Computed values

r2SCAN run on 4H-SiC (space group P6₃mc) in which O replaces 6.25% of the C atoms (3.0×10²¹ cm⁻³), periodic array of neutral dopants, hexagonal site beside 4 Si, at the undoped r2SCAN lattice, site symmetry m, no SOC (remark: not checked against measurements; the structure may be peculiar to so small a cell; another form is close in energy, and other methods may prefer it; the conduction band edge is ill-defined) finished: doping-induced energy shift of the fourth-lowest CBM-derived level = 0.468 eV, share of the conduction band edge spectral weight carried by its fourth-lowest sublevel = 9 %, shift on doping of the fifth-lowest level into which the conduction band edge splits = 0.562 eV, spectral weight of the fifth-lowest level into which the conduction band edge splits = 10 %
LAK on r2SCAN geometries run on 4H-SiC (space group P6₃mc) in which Mg replaces 6.25% of the C atoms (3.0×10²¹ cm⁻³), periodic array of neutral dopants, site beside 4 Si (quasi-cubic), at the undoped r2SCAN lattice, site symmetry 1, no spin-orbit coupling (remark: not checked against measurements; the structure may be peculiar to so small a cell; another form is close in energy, and other methods may prefer it; the conduction band edge is ill-defined) finished: doping-induced energy shift of the fourth-lowest CBM-derived level = 0.120 eV, share of the conduction band edge spectral weight carried by its fourth-lowest sublevel = 14 %, shift on doping of the fifth-lowest level into which the conduction band edge splits = 0.285 eV, spectral weight of the fifth-lowest level into which the conduction band edge splits = 13 %, shift on doping of the sixth-lowest level into which the conduction band edge splits = 0.503 eV, spectral weight of the sixth-lowest level into which the conduction band edge splits = 9.0 %
HSE06 on r2SCAN+rVV10 geometries run on 2H-WSe2 (space group P63/mmc) doped with 2.0×10²¹ cm⁻³ chlorine occupying 6.25% of the selenium sites, layered bulk, neutral dopants in a periodic supercell, undoped r2SCAN+rVV10 lattice parameters, without SOC (remark: not checked against measurements) finished: doping-induced energy shift of the fourth-lowest CBM-derived level = 0.159 eV, share of the conduction band edge spectral weight carried by its fourth-lowest sublevel = 11 %
TASK on r2SCAN geometries run on cubic SiC (3C, F-43m) with 6.25% of the silicon atoms replaced by sulfur (3.0×10²¹ cm⁻³), neutral dopants in a periodic supercell, lattice constants fixed at the undoped r2SCAN values, 3m site symmetry, without SOC (remark: not checked against measurements; another form is close in energy, and other methods may prefer it; the conduction band edge is ill-defined) finished: doping-induced energy shift of the fourth-lowest CBM-derived level = 2.192 eV, share of the conduction band edge spectral weight carried by its fourth-lowest sublevel = 9 %